Simulation summary

Formula & Case & Method & Remark & ΔE$_{seg}$ for the lowest-energy segregation site, bulk IrAl substitutional reference (negative = attractive) [eV] \\
\hline
W substituting for Ir at the Σ3 (111)[1-10] symmetric tilt grain boundary in CsCl-type IrAl & one solute atom per 0.62 nm² & RPBE & not checked against measurements & 0.38 \\